First-principles data

PBEsol+D3(BJ)-ATM predicts that CdBeO$_{2}$ (Pmn2$_{1}$, no. 31) has a lowest optical phonon at the zone centre (negative if imaginary) of 67.63 cm⁻¹, a mean electronic relative permittivity of 4.981 and a long-wavelength refractive index (mean over directions) of 2.232.
PBEsol gives Hf$_{3}$Ge$_{3}$N$_{8}$ (R$\bar{3}$m, no. 166) a lowest optical phonon at the zone centre (negative if imaginary) of 88.81 cm⁻¹, a mean electronic relative permittivity of 8.713, a long-wavelength refractive index (mean over directions) of 2.952 and a birefringence (extraordinary less ordinary index) of -0.005.
HSE06 predicts that B1 InN (uniaxial [110] strain of -3%) has a lowest optical phonon at the zone centre (negative if imaginary) of 217.3 cm⁻¹.
PET-OMat-S (machine-learned potential) gives Al$_{3}$In$_{3}$NP$_{5}$ (P3m1, no. 156) (under an applied pressure of 4.5 GPa) a lowest optical phonon at the zone centre (negative if imaginary) of 35.34 cm⁻¹.
MACE-MPA-0 (machine-learned potential) predicts that In$_{3}$Ni$_{2}$ (P$\bar{3}$m1, no. 164) (uniaxial [11$\bar{2}$0] strain of +0.8%) has a lowest optical phonon at the zone centre (negative if imaginary) of 94.20 cm⁻¹.
PET-OMat-S (machine-learned potential) gives InLiTe$_{2}$ (P3m1, no. 156) a lowest optical phonon at the zone centre (negative if imaginary) of 34.09 cm⁻¹.
PBEsol predicts that Hf2WAl3 (R-3m) has a lowest optical phonon at the zone centre (negative if imaginary) of 97.83 cm⁻¹.
PBEsol predicts that ilmenite-type NbLiO$_{3}$ has a lowest optical phonon at the zone centre (negative if imaginary) of 168.2 cm⁻¹, a mean electronic relative permittivity of 4.489, a long-wavelength refractive index (mean over directions) of 2.119 and a birefringence (extraordinary less ordinary index) of -0.420. Experiment gives NbLiO3 (R3c) an electronic permittivity of 4.5 (single crystal, at 1060 nm, square of refractive index at 1.06 um), a refractive index of 2.272 (single crystal, at 700 nm) and a size of the birefringence of 0.09 (single crystal, at 589 nm).
rVV10 gives ordered VSe$_{1.5}$Te$_{0.5}$ (P$\bar{6}$m2, no. 187) (at the lattice parameters of Mo$_{2}$Se$_{3}$Te) a lowest optical phonon at the zone centre (negative if imaginary) of 12.64 cm⁻¹.
PET-OMat-S (machine-learned potential) predicts that Cu$_{3}$Rh$_{2}$ (I4/mmm, no. 139) (under an applied pressure of 4 GPa) has a lowest optical phonon at the zone centre (negative if imaginary) of 97.93 cm⁻¹.
PBEsol gives MgAg2TiSe4 (I-4) a lowest optical phonon at the zone centre (negative if imaginary) of 22.76 cm⁻¹, a mean electronic relative permittivity of 8.848 and a long-wavelength refractive index (mean over directions) of 2.974.
r2SCAN predicts that HfLa$_{2}$MgO$_{6}$ (R3, no. 146) (remark: doubtful) has a lowest optical phonon at the zone centre (negative if imaginary) of -41.74 cm⁻¹, a mean electronic relative permittivity of 4.388, a long-wavelength refractive index (mean over directions) of 2.095 and a birefringence (extraordinary less ordinary index) of -0.096.
PBEsol gives AlB$_{3}$SbAs$_{3}$ (Pm, no. 6) a lowest optical phonon at the zone centre (negative if imaginary) of 66.44 cm⁻¹.
PBEsol gives AlZn$_{2}$Ti (P4/mmm, no. 123) a lowest optical phonon at the zone centre (negative if imaginary) of 151.0 cm⁻¹.
PBEsol gives LiCsGeF$_{6}$ (P312, no. 149) (at the lattice parameters of RbLiGeF$_{6}$) a lowest optical phonon at the zone centre (negative if imaginary) of 53.54 cm⁻¹, a mean electronic relative permittivity of 2.087, a long-wavelength refractive index (mean over directions) of 1.445 and a birefringence (extraordinary less ordinary index) of 0.011.
HSE12s gives AgCuTi (I4mm, no. 107) a lowest optical phonon at the zone centre (negative if imaginary) of 159.8 cm⁻¹.